Simulation summary

- Mg3Ga (space group Pmmn, no. 59), neutral magnesium vacancy (V_Mg) (site 1 of 2), 32-atom supercell, Ga-rich conditions: DFT-PBEsol (remark: doubtful: the cell, or its vacuum, may be too small for this result) formation energy 0.13 eV
- Cd2SiO4(001) slab (space group Fddd, no. 70), 8.9 Å thick film: DFT-r2SCAN surface energy 0.97 J/m2